When Ba2ZrPbO6 (P4/mmm) is calculated with HSE06@PBE, the calculated band gap is 1.64 eV.
We ran PBE+D3(BJ) on In2SbAsSeTe5 (Pm) (+1% (001) biaxial strain) and found that its ΔE vs. the undeformed cell is 1.116 meV atom⁻¹ and its direction-averaged in-plane stress σip (positive for tension) is 0.630 GPa.
We ran DFT-PBEsol on SnCdSSe (R3m) and found that its orientationally averaged effective hole mass (harmonic average) is 0.467 mₑ.
When Mn6In2CN (P4/mmm) (-1% (001) biaxial strain) is calculated with DFT-PBEsol, the V/N is 11.2 A^3/atom.